First-principles data

Compound & System & Functional & Remark & Result \\
\hline
the gas-phase silylation IrCl3 + SiHCl3 → Ir(SiCl3)Cl2 + HCl & - & CCSD(T)//ωB97X-D3(BJ) & not checked against measurements; a large T1 diagnostic; strong spin-orbit coupling is left out & enthalpy change from reactants to products at 298 K -82.5 kJ mol⁻¹ \\
Mg-Hf codoped zincblende Al$_{0.67}$Sc$_{0.33}$N with 4.17% and 4.17% of the cations replaced, respectively & zero stress, one Al$_{28}$Sc$_{16}$Hf$_{2}$Mg$_{2}$N$_{48}$ special quasirandom structure (SQS) & DFT (r2SCAN) & not checked against measurements & cell parameter a 4.574 Å \\